DFT results

We ran HSE06 on the (110) surface of ScHfIr2 (space group P4/mmm) (11.0 Å film) and found that its density of states within about 0.2 eV of the Fermi energy is 0.562 states/eV per atom. We ran TM on the (110) surface of monoclinic potassium fluorozirconate (space group C2/c) (thickness t = 11.3 Å) (remark: doubtful: it includes the strain energy of another functional's geometry) and found that its surface formation energy is 0.38 J/m². When the (11-20) surface of rhombohedral MnSrF6 (space group R-3m) (thickness t = 7.1 Å) is calculated with PBEsol, the max. atomic spin moment m_s is 2.453 μB. When Ru substituting for Ir (RuIr) in cubic AlCoIrTi (space group F-43m) (on 1 of 8 sublattice sites) is calculated with r2SCAN+rVV10 (remark: doubtful: it includes the strain energy of another functional's geometry), the ΔE_sub is 0.67 eV. When the (100) surface of orthorhombic CuAsSe (space group Pnma) (thickness t = 11.6 Å) is calculated with r2SCAN+SOC (remark: doubtful: it includes the strain energy of another functional's geometry), the surface formation energy is 0.38 J/m². When Ta3Cu2 (space group I4/mmm) is calculated with PBEsol, the density of states within about 0.4 eV of the Fermi energy is 0.549 states/eV per atom. When the (110) surface of tetragonal Rh4ZrSc5 (space group P4/mmm) (thickness t = 9.0 Å) is calculated with v2-sregTM (remark: doubtful), the density of states within about 0.2 eV of the Fermi energy is 0.778 states/eV per atom. When tetragonal Ag2Ca3 (space group P4/mbm) is calculated with PET-OMat-S (machine-learned potential), the bulk modulus K is 29 GPa. When the (110) surface of MgLa2O4 (space group Cmce) (10.0 Å film) is calculated with HSE06, the ⟨d_NN⟩ is 2.132 angstrom, the film thickness (nucleus to nucleus) is 9.519 angstrom and the shortest interatomic distance is 1.970 angstrom. We ran PBEsol on monoclinic GaInNAs (space group Cm) and found that its v_t (polycrystal) is 2.234 km s⁻¹ and its elastic-constant Debye temperature T_D is 281.7 K. When Cr substituting for Ti (CrTi) in half-Heusler PtTiGe (25% Cr doping) is calculated with PBEsol+SOC, the cell spin magnetic moment is 2.029 μB, the max. atomic spin moment m_s is 2.681 μB and the magnitude of the largest atomic orbital magnetic moment is 0.064 μB. When the (110) surface of orthorhombic MoV2Si (space group Ama2) (thickness t = 3.8 Å) is calculated with PBEsol, the calculated band-gap energy is 0.00 eV. We ran HSE06 on the neutral Ba vacancy (VBa) (next to 4 Cu and 12 Ga) in tetragonal Ga7CuBa2 (space group P4mm) (supercell of 30 atoms) and found that its density of states within about 0.4 eV of the Fermi energy is 0.331 states/eV per atom. We ran rigid-ion Morse (force field) on the (001) surface of monoclinic germania (space group C2/m) (thickness t = 19.6 Å) and found that its surface formation energy is 1.44 J/m². When a neutral Ni-on-Pt antisite in La3Pt2NiIn3 (space group P31m) (27-atom cell) is calculated with r2SCAN, the average outward relaxation of the first-neighbor shell around the defect is -0.027 angstrom and the greatest distance moved by any host atom is 0.057 angstrom. When substitutional Ru (RuRh) in rhodium metal (on 1 of 27 sublattice sites) is calculated with r2SCAN+rVV10, the density of states within about 0.4 eV of the Fermi energy is 1.276 states/eV per atom.